First-principles data

crystal, symmetry, case, theory, remark, result
Sc2GaAlN4 (scandium gallium aluminum nitride), P3m1, "(11-20) face, 5.0 Å film", DFT-PBEsol, -, mean distance to the nearest neighbour 1.921 Å; distance between the film's outermost nuclei 3.531 Å; shortest distance between two atoms 1.807 Å
delafossite CuLaO2(10-10) surface, R-3m, 6.7 Å film, DFT-PBE, -, mean distance to the nearest neighbour 1.893 Å; distance between the film's outermost nuclei 5.975 Å; shortest distance between two atoms 1.769 Å
ordered Hf0.5Zr0.5O2(100) surface, Cmmm, 13.7 Å film, DFT-PBEsol, -, mean distance to the nearest neighbour 2.015 Å; distance between the film's outermost nuclei 13.12 Å; shortest distance between two atoms 1.941 Å
monoclinic molybdenum(IV) telluride, -, "two-dimensional crystal, 1 layer", r2SCAN+D3(BJ), -, mean distance to the nearest neighbour 2.733 Å; height between the outermost atoms 4.105 Å; lattice constant a 3.458 Å; lattice constant b 6.327 Å
ordered HgSe0.4Te0.6(100) surface, C2, 20.5 Å film, DFT-PBE, -, mean distance to the nearest neighbour 2.692 Å; distance between the film's outermost nuclei 20.04 Å; shortest distance between two atoms 2.458 Å
MgS, -, "(001) film, about 10 Å thick, with Sn for the outermost Mg", DFT-PBEsol, -, mean distance to the nearest neighbour 2.579 Å; height between the outermost atoms 8.967 Å; distance from a replaced site to the nearest atom of the rest of the film 2.700 Å
Ta2O5 (tantalum(V) oxide), Pmmn, "(010) face, 6.6 Å film", DFT-PBE, -, mean distance to the nearest neighbour 1.927 Å; distance between the film's outermost nuclei 4.568 Å; shortest distance between two atoms 1.888 Å
TiIrSi2, Pmn21, "(100) surface, 7.9 Å film", DFT-PBE, -, mean distance to the nearest neighbour 2.450 Å; distance between the film's outermost nuclei 6.258 Å; shortest distance between two atoms 2.320 Å
Sb2AsClBr2, Pmn2_1, "two-dimensional crystal, 1 layer", PBE+D3(BJ), doubtful: the cell's symmetry or starting geometry may have kept it from a lower structure, mean distance to the nearest neighbour 2.778 Å; height between the outermost atoms 7.693 Å; lattice constant a 4.140 Å; lattice constant b 8.805 Å
RuIr, Pmmn, "(001) surface, 9.5 Å film", DFT-PBE, -, mean distance to the nearest neighbour 2.631 Å; distance between the film's outermost nuclei 8.424 Å; shortest distance between two atoms 2.609 Å
B2 MgAg, Pm-3m, "(110) surface, 9.3 Å film", DFT-PBEsol, -, mean distance to the nearest neighbour 2.818 Å; distance between the film's outermost nuclei 7.170 Å; shortest distance between two atoms 2.785 Å
IrCuAl2, Cmme, "(110) surface, 10.8 Å film", DFT-PBE, -, mean distance to the nearest neighbour 2.529 Å; distance between the film's outermost nuclei 9.014 Å; shortest distance between two atoms 2.465 Å
MoPt, Pmma, "(100) surface, 9.0 Å film", DFT-PBE, -, mean distance to the nearest neighbour 2.673 Å; distance between the film's outermost nuclei 6.747 Å; shortest distance between two atoms 2.642 Å
ZnSiN2, P3m1, "(11-20) surface, 4.6 Å film", DFT-PBEsol, -, mean distance to the nearest neighbour 1.751 Å; distance between the film's outermost nuclei 3.424 Å; shortest distance between two atoms 1.638 Å
MgBrI, P3m1, "sheet, 2 layers", PBE+D3(BJ), -, mean distance to the nearest neighbour 2.774 Å; height between the outermost atoms 9.748 Å; mean spacing of the layers 6.562 Å
NbW2CrP2 (niobium tungsten chromium phosphide), P4mm, "(110) face, 9.0 Å film", DFT-PBE, doubtful, mean distance to the nearest neighbour 2.431 Å; distance between the film's outermost nuclei 8.030 Å; shortest distance between two atoms 2.319 Å